Simulation summary

Q: What does rev-vdW-DF2 give for HCOOH* → COOH* + H* on EtCp-precovered Rh(111) (1.9 EtCp/nm²) (1.57 nm² cell) (remark: this method missed its lab check on clean surfaces' barriers)?
A: The activation barrier from the adsorbed reactant is 0.44 eV and the reverse activation barrier from the separately adsorbed products is 1.15 eV.

Task: estimate the RPBE//rev-vdW-DF2 result for SiHCl3* → SiCl3* + H* on tetragonal MoSi2(112), Si-terminated, 2.4 (CH3)3CN nm⁻² precoverage (1.65 nm² cell) (remark: the barrier may be too low, as DFT didn't follow the whole path; the reactant is unbound in this method, so this means little).
Answer: activation barrier from the adsorbed reactant 1.04 eV

Task: estimate the rev-vdW-DF2 result for the reaction Si3H8* → SiH3SiH2SiH2* + H* on Si-terminated CoSi2(111) precovered with 1.3 iPr-amd per nm² (1.49 nm² cell, iPr-amd: N,N'-diisopropylacetamidinate) (remark: this method missed its lab check on clean surfaces' barriers).
Answer: activation barrier from the adsorbed reactant 0.57 eV, reverse activation barrier from the separately adsorbed products 1.53 eV and energy of the transition state relative to the gas-phase reactant 0.17 eV

Q: What does optB88-vdW//rev-vdW-DF2 give for the reaction SiH2I2* → SiH2I* + I* on Si-terminated MnP-type RhSi(011) (axes b < a < c) precovered with 4.4 PF3 per nm² (1.58 nm² cell) (remark: the same calculation in rev-vdW-DF2 missed its lab check on clean surfaces' barriers)?
A: The activation barrier from the adsorbed reactant is 1.26 eV, the reverse activation barrier from the separately adsorbed products is 1.45 eV and the energy of the transition state relative to the gas-phase reactant is 0.73 eV.

Task: estimate the rev-vdW-DF2 result for the reaction Zn(C2H5)2* → Zn(C2H5)* + C2H5* on Ru(0001) precovered with 3.1 Me-amd per nm² (1.59 nm² cell, Me-amd: N,N'-dimethylacetamidinate) (remark: this method missed its lab check on clean surfaces' barriers).
Answer: activation barrier from the adsorbed reactant 0.07 eV

Q: What does optB88-vdW//rev-vdW-DF2 give for the reaction Hf(CH3O)(MeCp)2(CH3)* → Hf(cyclo[C(CH2)CHCHCHCH])(CH3O)(MeCp)(CH3)* + H* on Si-terminated HfSi(210) (axes b < c < a) (remark: the same calculation in rev-vdW-DF2 missed its lab check)?
A: The activation barrier from the adsorbed reactant is 1.06 eV and the energy of the transition state relative to the gas-phase reactant is -0.99 eV.

Task: estimate the RPBE//rev-vdW-DF2 result for the reaction cyclo[CH2CH2CH2CH2CH2]* → cyclo[CH2CH2CH2CH2CH]* + H* on Si-terminated Mo5Si3(110) (remark: the reactant is unbound in this method, so this means little).
Answer: activation barrier from the adsorbed reactant 1.48 eV

Q: What does rev-vdW-DF2 give for the reaction Si2Cl6* → 2 SiCl3* on Si-terminated PtSi(011) (axes b < a < c) precovered with 17.7 Pt per nm² (1.58 nm² cell) (remark: this method missed its lab check on clean surfaces' barriers; a lower path, on which other bonds change too, may exist; only an estimate, as no saddle converged)?
A: The activation barrier from the adsorbed reactant is 0.56 eV and the energy of the transition state relative to the gas-phase reactant is -0.21 eV.

Q: What does RPBE//rev-vdW-DF2 give for the reaction Ni(tmeda)Cl2* → NiCl2* + tmeda* on Ni/Si-terminated NiSi(111) precovered with 5.2 CH3 per nm² (1.54 nm² cell, tmeda: tetramethylethylenediamine) (remark: DFT didn't follow the whole path; may be bound too weakly, as this method favours another spin; the reactant is unbound in this method, so this means little)?
A: The activation barrier from the adsorbed reactant is 1.50 eV.

Q: What does optB88-vdW//rev-vdW-DF2 give for the reaction AlH(CH3)2* → AlH(CH3)* + CH3* on Al-terminated θ-CuAl2(001) precovered with 1.1 iPr-amd per nm² (1.83 nm² cell, iPr-amd: N,N'-diisopropylacetamidinate) (remark: the same calculation in rev-vdW-DF2 missed its lab check on clean surfaces' barriers)?
A: The activation barrier from the adsorbed reactant is 0.27 eV, the reverse activation barrier from the separately adsorbed products is 0.29 eV and the energy of the transition state relative to the gas-phase reactant is -1.38 eV.

Task: estimate the r2SCAN+rVV10//rev-vdW-DF2 result for *H2O → *OH + *H on the Al/Ru-terminated RuAl(110) facet (remark: the same calculation in rev-vdW-DF2 missed its lab check; the slab's lower magnetic state isn't used).
Answer: activation barrier from the adsorbed reactant 0.61 eV and energy of the transition state relative to the gas-phase reactant -0.05 eV

Task: estimate the RPBE//rev-vdW-DF2 result for the reaction WOCl4* → WCl4* + O* on Si-terminated tetragonal WSi2(112) precovered with 7.2 H per nm² (1.24 nm² cell) (remark: the layer rearranges into a higher form than its reference, and a lower one may exist; DFT didn't follow the whole path; the reactant is unbound in this method, so this means little).
Answer: activation barrier from the adsorbed reactant 1.21 eV

Task: estimate the rev-vdW-DF2 result for Si2H6* → SiH3SiH2* + H* over RuSi(110) in the CsCl structure type, Ru/Si-terminated, carrying 3.1 PF3/nm² (0.97 nm² cell) (remark: this method missed its lab check on clean surfaces' barriers; an adsorbate has partly split; it may split as it lands).
Answer: activation barrier from the adsorbed reactant 0.80 eV

Q: What does r2SCAN+rVV10//rev-vdW-DF2 give for the reaction Al(iPr-amd)I* → Al(iPr-amd)* + I* on Al-terminated Ni2Al3(10-11) (iPr-amd: N,N'-diisopropylacetamidinate) (remark: the same calculation in rev-vdW-DF2 missed its lab check)?
A: The activation barrier from the adsorbed reactant is 0.59 eV.

Task: estimate the RPBE//rev-vdW-DF2 result for the dissociation of adsorbed OCCH2CC(O)O into adsorbed CCH2CC(O)O and O on Ir(100).
Answer: activation barrier from the adsorbed reactant 1.24 eV

Q: What does r2SCAN+rVV10//rev-vdW-DF2 give for the reaction MoO2Br2* → MoOBr2* + O* on Si-terminated Mo3Si(110) precovered with 8.9 Si per nm² (1.35 nm² cell) (remark: the same calculation in rev-vdW-DF2 missed its lab check on clean surfaces' barriers)?
A: The activation barrier from the adsorbed reactant is 0.39 eV, the energy of the transition state relative to the gas-phase reactant is -2.71 eV and the energy of the transition state less that on the clean surface, both relative to the gas is 0.09 eV.